Calculated properties

r2SCAN on r2SCAN+rVV10 geometries predicts that a surface O atom (bonded to 2 Zr; 0.4 Å below the adsorbate-free surface's top heavy atom) beside the adsorbed product of the step O-H* + (O)2Zr(C5H5)(NMe2)* → (O)3Zr(C5H5)* + HNMe2 (earlier: ZrCp(NMe2)3 binds at O-H and loses NMe2 as HNMe2, then the grafted group loses NMe2 as HNMe2 to another O-H) on hydroxylated m-ZrO2(-111) slab with 4.5 bridge-bonded OH per nm² of surface (coverage 0.75 per nm²) (remark: the product may have lower forms) has a Bader charge on O in the ground state of -1.21 e and an atoms-in-molecules (AIM) charge on O with the core vacancy present and its charge counted of -0.75 e.
r2SCAN gives a Sr–Y defect pair (Sr_Hf–Y_Hf) in HfZrO4 in No. 7 (polar orthorhombic phase, Hf and Zr in alternate (001) planes, charge -1) a mean Bader charge per atom for 2 O atoms lying 4.2 Å from the defect center of -1.33 e.
r2SCAN gives a Si–Si defect pair (Si_Hf–Si_Hf) in hafnon (HfSiO4) (charge -2) a Bader charge on a single O atom at 2.8 Å from the defect centre of -1.60 e, a Bader charge on a single O atom at 3.0 Å from the defect centre of -1.45 e, a Bader charge on a single O atom at 3.1 Å from the defect centre of -1.50 e, a Bader charge on a single O atom at 3.2 Å from the defect centre of -1.60 e, a Bader charge on a single O atom at 3.3 Å from the defect centre of -1.49 e and a q_Bader(O) for one atom 3.6 Å from the defect center (lower of 2 distinct values at this distance) of -1.61 e.
r2SCAN gives a Ca–N defect pair (Ca_Hf–N_O) in monoclinic HfO2 (charge +3, on the O site with 3 Hf at 2.04 to 2.14 Å, atom: O with 1 N at 1.40 Å, 2 Hf at 2.21 to 2.44 Å and 1 Ca at 2.43 Å, 1.4 Å from the defect) a ground-state Bader charge of O of -0.87 e and a change in O Bader charge relative to the perfect crystal of 0.42 e.
r2SCAN on r2SCAN+rVV10 geometries predicts that a surface O atom (bonded to H and Si, and to In of the adsorbate; donating an H bond to O; 0.3 Å below the adsorbate-free surface's top heavy atom) beside intact adsorbed InMe2Cl on α-cristobalite SiO2(101) surface with 4.9 single silanol groups per nm² (coverage 0.61 per nm²) has a Bader charge on O in the ground state of -1.49 e and an atoms-in-molecules (AIM) charge on O with the core vacancy present and its charge counted of -0.90 e.
r2SCAN on r2SCAN+rVV10 geometries gives a surface O atom (bonded to H and 3 La; donating an H bond to O; 0.8 Å below the adsorbate-free surface's top heavy atom) beside reacted HCOOH (split into CHO2 (on La) and H (on O)) on hydroxylated hexagonal La2O3(0001), with 10.0 OH per nm² (coverage 0.83 per nm²) (remark: one of several forms of this termination; the surface is metastable, as it has a lower form; other products may be lower) a Bader charge on O in the ground state of -1.42 e.
r2SCAN on r2SCAN+rVV10 geometries predicts that an O atom (in C5H7O2; bonded to C, and to Al of the surface; accepting an H bond from O; O-C 1.28 Å, O-surface Al 1.86 Å) of reacted acetylacetone (enol) (split into C5H7O2 (on Al) and H (on O)) on hydroxylated α-Al2O3(1-102), with 4.1 terminal OH and 4.1 bridging OH per nm² (coverage 0.82 per nm²) (remark: other products may be lower) has a Bader charge on O in the ground state of -1.33 e, an atoms-in-molecules (AIM) charge on O with the core vacancy present and its charge counted of -0.79 e and an increase in the adsorbate's Bader electron population with the core hole (an overestimate of the charge transfer) of 0.16.
r2SCAN gives a Be–H defect pair (Be_Ga–H_i) in monoclinic Ga2O3 (charge 0, on the Ga site with 4 O at 1.84 to 1.87 Å, atom: O with 1 H at 0.97 Å, 1 Be at 1.94 Å and 2 Ga at 2.08 Å, 1.0 Å from the defect) a ground-state Bader charge of O of -1.36 e and a change in O Bader charge relative to the perfect crystal of -0.06 e.
r2SCAN gives a W–Zn defect pair (W_In–Zn_In) in bixbyite In2O3 (charge +2, on the In site with 6 O at 2.13 to 2.23 Å) a Bader charge on a single O atom at 1.3 Å from the defect centre of -1.13 e, a Bader charge on a single O atom at 1.6 Å from the defect centre of -1.21 e, a Bader charge on a single O atom at 2.5 Å from the defect centre of -1.19 e, a Bader charge on a single O atom at 2.6 Å from the defect centre of -1.27 e, a Bader charge on a single O atom at 2.7 Å from the defect centre of -1.27 e and a Bader charge on a single O atom at 2.9 Å from the defect centre of -1.27 e.
r2SCAN predicts that Ca on Y's site next to Si on Y's site in cubic Y2O3 in Ia-3 (charge 0, on the Y site with 6 O at 2.25 to 2.33 Å) has a Bader charge on a single O atom at 1.1 Å from the defect centre of -1.60 e, a mean Bader charge per atom for 2 O atoms lying 2.6 Å from the defect center of -1.59 e, a Bader charge on a single O atom at 2.7 Å from the defect centre of -1.46 e, a Bader charge on a single O atom at 2.9 Å from the defect centre of -1.46 e, a Bader charge on a single O atom at 3.0 Å from the defect centre of -1.47 e and a Bader charge on a single O atom at 3.4 Å from the defect centre of -1.42 e.
r2SCAN on r2SCAN+rVV10 geometries gives a surface O atom (bonded to Zn, and to C of the adsorbate; accepting an H bond from O; 0.7 Å above the adsorbate-free surface's top heavy atom) beside reacted HCOOH (split into OH (on Zn) and CHO (on O and Zn)) on hydroxyl-terminated wurtzite ZnO(0001) with bridging OH at a surface density of 5.6 nm⁻² (coverage 0.92 per nm²) (remark: the slab has an unscreened polarization field; other products may be lower) a Bader charge on O in the ground state of -1.25 e and an atoms-in-molecules (AIM) charge on O with the core vacancy present and its charge counted of -0.73 e.